First-principles data

At the rev-vdW-DF2 level, MoO2Br2* → MoOBr2* + O* on Mo(321) precovered with 16.2 B/nm² (1.11 nm² cell) (remark: this method missed its lab check on clean surfaces' barriers; it may split as it lands; the barrier may be too high, as the path starts above the reactants' lowest state; the surface itself rearranges; the layer rearranges into a higher form than its reference, and a lower one may exist; the search may have missed a lower arrangement of the layer; a lower path, on which other bonds change too, may exist; further bonds break past the saddle) shows a forward barrier E_a,fwd, referenced to the adsorbed reactant of 0.93 eV.